Simulation summary

A C_N-Mg_Al pair in wurtzite AlN (q = +1, S = 1/2, approximately C1 symmetry) was studied in r²SCAN on HSE06 geometries (remark: this charge is never the stable one), where its total aluminum spin population equals 0.08 electrons, its total carbon spin population equals 0.66 electrons, its total magnesium spin population equals 0.04 electrons and its total nitrogen spin population equals 0.22 electrons.

Y on Al's site next to interstitial O in alpha-Al2O3 (space group R-3c) (charge +1, spin 1/2, about C1 symmetry) was studied in PBEsol on HSE06 geometries, where its total aluminum spin population equals 0.01 electrons, its total oxygen spin population equals 0.99 electrons and its total yttrium spin population equals 0.00 electrons.